Calculated properties

beta-silicon nitride, phosphorus on the silicon site paired with a vacant nitrogen site, charge -3, spin 1/2, on the N site with 3 Si at a mean 1.74 Å, about Cs symmetry by r2SCAN on HSE06 geometries (remark: its atoms moved far from the named sites) => net spin on all the N atoms 0.34 electrons, net spin on all the P atoms 0.53 electrons, net spin on all the Si atoms 0.13 electrons
pristine molybdenum (110) substrate, C atom (in C5O5W; bonded to O and W, and to 3 Mo of the surface; one of 3 alike) of the adsorbed product of the step W(CO)6 → W(CO)5* + CO*, coverage 0.89 per nm² by PBEsol ΔSCF on r2SCAN+rVV10 geometries (remark: its lab check passed, but had no case like this; the product may have lower forms) => core-level C 1s binding energy (from the Fermi level, calibrated to one measured line) 284.83 eV
ALD surface step Ti(CH3)* + H* → Ti* + CH4* on the N/Ti-terminated TiN(100) slab by r2SCAN+rVV10//rev-vdW-DF2 (remark: this method puts whole depositions too far uphill) => reaction energy (each species adsorbed separately) 0.29 eV
H2O/a-Si2N2O (surface groups per nm²: 1.7 NH2, 3.4 OH, 3.4 NH), coverage 0.85 per nm², intact by r2SCAN+rVV10 (remark: not checked against measurements; one small patch, and a learned potential made the glass; the surface is metastable, as it has a lower form) => adsorption energy (negative if bound) -0.89 eV
gas-phase dissociative ionization e⁻ + InMe2(AsH3) → InMe(AsH3)⁺ + CH3 + 2 e⁻ by PBE0-D3(BJ)//ωB97X-D3(BJ) (remark: not checked against measurements) => thermochemical threshold energy at 0 K 7.95 eV
the gas-phase protolysis SiCl(CH3)3 + HCOOH → SiCl(CH3)2(OCHO) + CH4 by PW6B95-D3(BJ)//ωB97X-D3(BJ) => reaction enthalpy at 298 K -99.6 kJ/mol
wurtzite GaN with Sc on 4.17% of the cation sites, stress-free, one quasi-random Ga46Sc2N48 cell by DFT-r2SCAN (remark: not checked against measurements) => electromechanical coupling kt² 1.8 %
O2 molecule at an interstitial site in amorphous InGaZnO with an In:Ga:Zn ratio of 3:1:2, at a site beside a void where it rests at charge 0 as a triplet O2 molecule, with O bonded to no metal, and O bonded to no metal, Fermi level at the conduction band minimum, against O2 gas by HISS (remark: a learned potential made the glass; not checked against measurements, and a related check on crystals missed; without dispersion; one site in one model) => formation energy (charge 0) 0.70 eV, formation energy (charge -1) 0.02 eV, formation energy (charge -2) -0.13 eV
B-Nb2O5 (space group C2/c), interstitial Zn by DFT-HSE06 => distance from the Zn atom to its nearest neighbour, O (charge +2) 1.95 Å, distance from the Zn atom to its nearest neighbour, O (charge +1) 1.94 Å
α-cristobalite SiO2(101) with single silanols (one OH per surface Si) at 4.9 per nm², reaction O-H* + O-BCl2* → (O)2BCl* + HCl (later ligand exchange; following O-H* + BCl3 → O-BCl2* + HCl; the grafted B is bonded to one O of the surface), 1.63 nm² cell by r2SCAN+rVV10 => length of the new B-O bond in the product 1.36 Å
NiAl (space group Pm-3m), Cl trapped at a vacancy of Al, Cl next to 8 Ni and 5 Al by r2SCAN+rVV10 on rescaled r2SCAN geometries (remark: not checked against measurements; the small cell strains the interstitial, raising its energy; the lone vacancy reconstructs, with one Ni atom moved from its own site to a site of Al) => binding energy of interstitial Cl to the vacancy (positive if they attract, without zero-point energy) 4.04 eV, binding energy of interstitial Cl to the vacancy (positive if they attract, with zero-point energy from r2SCAN) 4.08 eV
ZnEt2 adsorbed on hydroxylated bixbyite In2O3(111), with 3.4 bridging OH per nm², coverage 0.56 per nm², reacted: split into ZnC2H5 (on O) and C2H5 (on O), 1 Zn-C bond opened by rev-vdW-DF2//r2SCAN+rVV10 (remark: not checked against measurements; electrons probably enter the slab's conduction band, so it's sensitive to the cell and method; other products may be lower) => reactive adsorption energy from the gas (negative if exothermic) -1.94 eV
OH-terminated amorphous Al2O3 (7.2 OH nm⁻²), C atom (bonded to 2 H, C and Si) of intact adsorbed Si(nPr)Cl3, coverage 0.90 per nm² by HSE06 ΔSCF on r2SCAN+rVV10 geometries (remark: not checked against measurements; one small patch, and a learned potential made the glass; the surface is metastable, as it has a lower form; at best metastable, as a reacted form is lower; a bond of the surface opens) => core-level C 1s binding-energy shift (relative to C bonded to 2 H, C and Si in gaseous Si(nPr)Cl3) -1.32 eV
reaction Si(CH3)2(N(C(CH3)(NCH(CH3)2))(CH(CH3)2))* → Si(CH3)(N(C(CH3)(NCH(CH3)2))(CH(CH3)2))* + CH3* on Cu(111) by harmonic transition-state theory on r2SCAN+rVV10//rev-vdW-DF2 (remark: the same calculation in rev-vdW-DF2 missed its lab check on barriers; a lower path, on which other bonds change too, may exist; the barrier may be too low, as DFT didn't follow the whole path) => log10 of the forward rate constant in s⁻¹ (200 °C) -1.7, log10 of the forward rate constant in s⁻¹ (300 °C) 0.9, log10 of the forward rate constant in s⁻¹ (400 °C) 2.7, log10 of the backward rate constant in s⁻¹ (300 °C, per site at unit coverages) 5.0
amorphous SiO2 between Ru(0001) electrodes with 1.1 more O per nm², Ru atom (bonded to 1 F at 2.42 Å and 9 Ru at 2.57 to 2.77 Å; bonded to the added F; in the electrode's outer plane) at F on O's site (2.4 Å into the amorphous SiO2 from the electrode's outer plane) in a stack by LAK ΔSCF on r2SCAN geometries (remark: atoms' shifts narrowly missed their lab check; one small model of the interface) => difference of the Ru 3d binding energy from that of gaseous RuO4 (the solid's counted from the Fermi level, and the gas's from the vacuum level) -15.67 eV, core-level Ru 3d binding-energy shift (relative to the mean line inside the electrode without the defect) -0.45 eV
thermal ALD of RuSi on Ru/Si-terminated CsCl-type RuSi(110) from Ru(acac)3, then SiCl4, then H2, doses: 10 Pa for 2 s then 100 Pa for 10 s then 100 Pa for 10 s, with 5 s purges, acac: acetylacetonate by a mean-field microkinetic model on rev-vdW-DF2 (worse than guessing on published processes) (remark: this model missed its lab check; the model has no sink for the precursor's carbon, so any that stays limits growth; some by-products' volatility is assumed; saturation is unsure, as dense layers rebuild the surface; self-limited growth, off the film's composition, with solid SiO2 favoured) => net Ru growth per cycle (300 °C) 0.27 atoms/nm², net Si growth per cycle (300 °C) 0.40 atoms/nm²